FeNb2 (space group I4/mmm, #139) | HSE06 hybrid DFT | density of states within about 0.2 eV of the Fermi energy 0.428 states/eV per atom | spin polarization near the Fermi level 5.27 % | maximum atom-resolved spin moment 2.651 μB
ordered In0.6Al0.4N (space group R-3m, #166), In_Al^0, relative to the pure elements, supercell of 70 atoms | GGA-PBEsol | energy of formation 3.0 eV
ordered HfSe1.5Te0.5 (space group Pm, #6), nanosheet, 1-layer slab | rVV10 | electron affinity 5.0 eV
PdMnTe4, thin film exposing the (010) face, ~8 Å slab cut parallel to the {11-20} planes of the hexagonal parent structure | r2SCAN meta-GGA | WF 4.8 eV
Cu5Mg (space group C2/m, #12), (100) surface, 3.9 Å thick film | WC (remark: doubtful: it includes the strain energy of another functional's geometry) | surface energy per unit area 2.2 J/m^2
AuAg2 (space group I4/mmm) | DFT-LDA | density of states within about 0.4 eV of the Fermi energy 0.274 states/eV per atom
Al5Ga2N7 (space group R3m, #160) | WC (remark: doubtful: it includes the strain energy of another functional's geometry) | ΔH_f -1.4 eV/atom
Ga8NiLa2 (space group Cmmm, #65), Sc_La, substitution level 1/6 | mBEEF | density of states within about 0.4 eV of the Fermi energy 0.400 states/eV per atom
Ga3NiRh2 (space group P4/mmm, #123), (101) surface, 11.3 Å thick film | GGA-PBEsol | WF 4.2 eV
Ni3Ta (space group Pm-3n, #223), V_Ta^0, Ni-rich limit, 32-atom supercell | GGA-PBEsol | energy of formation 3.2 eV
AgBS2, (001) film, about 9 Å thick (on the ordered crystal's own axes), with O for the outermost S | GGA-PBEsol | ionization potential 6.2 eV
AlRh4Ca2Si3 (space group P-4m2, #115), V_Si^0 (5-fold site), relative to the pure elements, supercell of 40 atoms | r2SCAN meta-GGA (remark: doubtful) | energy of formation 3.3 eV
Ni3MnS4 (space group P-43m, #215), Cr_Mn, substitution level 1/4 | r2SCAN meta-GGA | density of states within about 0.4 eV of the Fermi energy 0.658 states/eV per atom
SnBe3Ru8Cr4 (space group Pm-3m, #221) | MACE-MPA-0 (machine-learned potential) | bulk modulus B_0 204 GPa
W2MoGe3Si3 (space group Amm2, #38) | N12 | density of states within about 0.4 eV of the Fermi energy 0.195 states/eV per atom
CoCu7 (space group P2/m), Ni substituting for Cu (site 4 of 5), 1 in 28 | r2SCAN meta-GGA | density of states within about 0.4 eV of the Fermi energy 0.426 states/eV per atom | spin polarization near the Fermi level -32.25 % | total magnetization of the cell 7.509 μB | maximum atom-resolved spin moment 1.881 μB
AgScFr2Cl6 (space group Fm-3m, #225), (110) surface, 14.7 Å thick film | r2SCAN meta-GGA | electron affinity 3.3 eV
ZrMnLiS4 (space group Imma, #74) | BEEF-vdW | maximum atom-resolved spin moment 3.719 μB
Ti6ZnTe2 (space group P-62m), neutral Ti vacancy (11-fold site), 27-atom cell, from the pure elements | PET-MAD-S 1.6 (machine-learned potential) | energy of formation 1.6 eV
ScTa3Nb5 (space group Imm2) | GGA-PBEsol | density of states within about 0.4 eV of the Fermi energy 1.358 states/eV per atom | E_mix (ref. ScNb8 and ScTa8, both I4/mmm) 0.514 meV per atom
SrCaAuAl (space group Amm2), (010) surface, 8.7 Å film | r2SCAN meta-GGA | mean nearest-neighbour distance 2.825 Å | distance between the top and bottom atomic planes of the slab 6.732 Å | minimum interatomic distance 2.484 Å
RuWTaTi (space group P4mm, #99), Hf_Ti, substitution level 1/8 | GGA-PBEsol | density of states within about 0.4 eV of the Fermi energy 0.573 states/eV per atom
wurtzite GaAs (space group P63mc), Hf substituting for Ga, 12.5% Hf | DFT-LDA | calculated maximum bandgap in the neighbourhood of the Fermi energy 0.750 eV | calculated E_gap (HOMO-LUMO) 0.000 eV [experimental value: undoped GaAs (sphalerite, F-43m): band gap 1.43 eV (at Γ)]
WNbGe4 (space group C2/m, #12) | DFT-LDA | density of states within about 0.2 eV of the Fermi energy 0.292 states/eV per atom